Simulation summary

SevenNet-0 (machine-learned potential) gives a neutral Cd interstitial in CdMg2O3 (space group I-4m2) (30-atom cell, from the pure elements) an E_form of 3.3 eV.
DFT (PBE) gives Zr substituting for La (site 1 of 5) in La5YO9 (space group P3m1) (20% Zr) a calculated maximum gap around the Fermi energy of 2.718 eV and a calculated gap between the highest occupied and lowest unoccupied levels of 0.000 eV.
MS2 predicts that rhombohedral Ge1 O8 Sn3 (space group R3m) (remark: doubtful: it includes the strain energy of another functional's geometry) has a formation enthalpy of -1.3 eV/atom.
DFT (PBEsol) gives orthorhombic Al4 Co2 Ir1 Ni1 (space group Pmm2) a lattice parameter a of 2.893 angstrom, a b of 4.085 angstrom and a c-axis length of 8.139 angstrom.
rigid-ion Morse (force field) gives SnSiO4 (space group P321) a V/N of 20 Å³/atom.
DFT (PBEsol) gives rhombohedral Fe1 Mn1 O3 (space group R3c) (remark: not the ground state) a net spin moment of 1.4 Bohr magnetons per atom.
RPBE gives a monoclinic Ge1 O4 Si1(001) slab (space group C2) (d_slab = 6.3 Å) an ionization potential (IP) of 7.7 eV.
PBE+D3(BJ) gives a sheet of hexagonal gallium(II) sulfide (thickness of 3 layers) an electron affinity (EA) of 4.0 eV.